According to r2SCAN, CdAlSbSe in R3m has an atomic volume of 29.1 Å^3/atom.